DFT results

DFT-LDA predicts that the (100) surface plane of LaRhPdP₂ (P4/nmm, tetragonal) (4.2 Å film) has a work function of 4.26 eV. r2SCAN meta-GGA gives the (100) surface plane of TaMoSi (Pnma, orthorhombic) (3.4 Å film) a work function of 3.76 eV. HISS predicts that the (100) surface plane of MoNi₂Si₂ (P4/mbm, tetragonal) (10.1 Å film) has a work function of 5.37 eV. HSE06 hybrid DFT gives a (112̄0) thin film of Co₂NiSi₃ (about 8 Å thick ({110} on the underlying cubic axes), with Ir for the outermost Co) a work function of 4.81 eV. optB88-vdW predicts that the (101) surface plane of HfSb₂ (I4/mcm, tetragonal) (11.3 Å film) has a work function of 4.42 eV. HSE06 hybrid DFT gives the (100) surface plane of LaFeSi₂ (Cmcm, orthorhombic) (10.3 Å film) a work function of 3.66 eV. r2SCAN+rVV10 gives the (112̄0) surface plane of MgScS₂ (R3̄m, rhombohedral) (5.4 Å film) a work function of 2.95 eV. r2SCAN meta-GGA gives a (101) film of Mg5Y (about 13 Å thick ({301} on the underlying tetragonal axes), with Cd for the outermost Mg) a work function of 3.79 eV. HSE06 hybrid DFT predicts that the (100) surface plane of HfPtPd₂ (I4/mmm, tetragonal) (4.0 Å film) has a work function of 4.39 eV. r2SCAN meta-GGA gives the (110) surface plane of ZnIn₈ (I4/mmm, tetragonal) (14.0 Å film) a work function of 4.07 eV. r2SCAN meta-GGA predicts that a neutral Mo vacancy (next to 5 Se and 1 Te) in a sheet of ZrMo2Se4Te2 (27-atom cell) (remark: doubtful) has a work function of 5.03 eV. GGA-PBEsol predicts that the (110) surface plane of ordered Mg₀.₅Zn₀.₅Zr₂ (P4/mmm, tetragonal) (8.9 Å film) has a work function of 3.83 eV. r2SCAN+D3(BJ) predicts that the (100) surface of Au4In (I4/m) (6.6 Å film) has a work function of 4.67 eV. DFT-LDA gives a 2D sheet of HfZr₂NbS₈ (C2/m, monoclinic) (2 layers) a work function of 5.74 eV. GGA-PBEsol gives the (11-20) surface of TiCrAlC (P-6m2) (5.8 Å film) a work function of 3.58 eV. r2SCAN+SOC gives the (110) surface plane of IrPdSi₂ (P2₁/m, monoclinic) (8.8 Å film) a work function of 4.75 eV. optPBE-vdW predicts that the (110) surface plane of Y₄RuPt₃ (P4/mmm, tetragonal) (4.8 Å film) has a work function of 3.18 eV. HSE03 predicts that a (110) thin film of MgMnAu₂ (about 9 Å thick) has a work function of 4.14 eV. vdW-DF-cx gives the (110) surface plane of Heusler ScPd₂Al (Fm3̄m, cubic) (8.9 Å film) a work function of 3.72 eV. GGA-PBEsol predicts that the (010) surface plane of ScZnSn (Pnma, orthorhombic) (8.6 Å film) has a work function of 4.26 eV. HSE06 hybrid DFT predicts that the (110) surface plane of RuCoGa₂ (Fm3̄m, cubic) (4.1 Å film) (remark: doubtful) has a work function of 4.39 eV. vdW-DF3-opt2 predicts that the (001) surface plane of WPd₁₂ (Im3̄, cubic) (11.0 Å film) has a work function of 5.27 eV. HSE06 hybrid DFT predicts that the (112̄0) surface plane of LaNiCu₂ (R3m, rhombohedral) (6.2 Å film) has a work function of 3.33 eV. HISS gives the (010) surface of Sc2IrCoGa4 (Amm2) (10.2 Å film) a work function of 4.46 eV. r2SCAN+SOC predicts that the (110) surface plane of LuAg₄ (I4/m, tetragonal) (9.4 Å film) has a work function of 4.18 eV. GGA-PBEsol gives the (010) surface of LaCo2Ga5 (Immm) (10.2 Å film) a work function of 4.06 eV. mBEEF predicts that the (101̄1) surface plane of Sr₄Te₃ (R3̄m, rhombohedral) (11.9 Å film) has a work function of 3.11 eV. HSE06 hybrid DFT gives the (110) surface of V3W5 (P4/mmm) (8.7 Å film) a work function of 4.89 eV. r2SCAN meta-GGA predicts that the (101̄0) surface plane of Pd₂NiTe₆ (P3̄1m, trigonal) (11.9 Å film) has a work function of 4.70 eV. GGA-PBEsol predicts that the (010) surface plane of Ba₃LaO₄ (C2/m, monoclinic) (7.5 Å film) has a work function of 2.62 eV. GGA-PBEsol gives a (110) film of ScZrPtPd (about 9 Å thick, with Ag for the outermost Pd) a work function of 3.78 eV. HSE06 hybrid DFT predicts that the (001) surface plane of CaPtGe (P2₁/c, monoclinic) (10.5 Å film) has a work function of 3.67 eV.